First-principles data

At the HSE06 on r2SCAN geometries level, an O atom (bonded to 1 In, 1 Ga and 1 Zn; 3.60 Å from the defect) at an O vacancy (charge +2; the missing O was bonded to 1 In and 2 Zn; nearest metals Zn at 2.2 Å, In at 2.4 Å, Zn at 3.0 Å, Ga at 3.1 Å and Ga at 3.2 Å) in amorphous InGaZnO4 of low density (5.24 g/cm³) (remark: such values missed their lab check; a learned potential made the glass) shows a C_Q(¹⁷O) of 4.48 MHz.